formula & symmetry & theory & volume [Å³/atom] \\
\hline
Fr5Br4I & Immm & HSE06 & 54.8 \\